compound; space group; functional; remark; energy of mixing from SbTeSe and SbTeS in the C2/m structure [meV/atom]
Sb4Te4SeS3; P1; PET-OMAD-S+D3(BJ) (machine-learned potential); doubtful; 3.517